GaAlAsN (P3m1, trigonal) by DFT (LDA) (remark: doubtful: it includes the strain energy of another functional's geometry) → formation energy -0.39 eV/atom